rev-vdW-DF2 gives h-BN (space group P63/mmc) (-3% uniaxial strain along [11-20]) a strain energy per atom of 22.30 meV per atom and a uniaxial stress (+ tensile, − compressive) of -26.96 GPa. PBE predicts that Li2TaNbO6 (space group R3) (-2% biaxial strain in the (0001) plane) has a direction-averaged hole mass m$_{h}$ (harmonic mean) of 1.780 m0, a strain energy per atom of 6.736 meV per atom and an average in-plane normal stress (+ tensile, − compressive) of -4.740 GPa. MACE-MPA-0 (machine-learned potential) predicts that WO$_{3}$ (space group Cmcm) ([001], [100] shear strain component = +1.5%) has a strain energy per atom of 0.638 meV per atom and a shear component of the stress tensor of 0.941 GPa. PBE predicts that rocksalt YSe (space group Fm$\bar{3}$m) ((001) biaxial strain, ε = -3%) has a wavenumber of the lowest-lying optical phonon at the Brillouin zone centre (negative if imaginary) of 185.5 1/cm. LDA predicts that WZ InP has a structural energy difference relative to the R$\bar{3}$m form of -88.94 meV per atom. PBE gives BaPbSn$_{2}$O$_{6}$ (space group I$\bar{4}$2m) an a of 5.846 angstrom, a c of 8.409 angstrom, a theoretical density of 7.835 g/cc and a mean NN distance of 2.223 angstrom. MACE-MPA-0 (machine-learned potential) predicts that ZrCo7Si8 (space group Pmmm) (remark: doubtful: it relaxed to a cell whose proportions differ from the given one's by over 8%) has a wavenumber of the lowest-lying optical phonon at the Brillouin zone centre (negative if imaginary) of -175.2 1/cm. PBE predicts that a 2D slab of VTe$_{2}$ has a ΔE$_{f}$ of -0.31 eV atom⁻¹.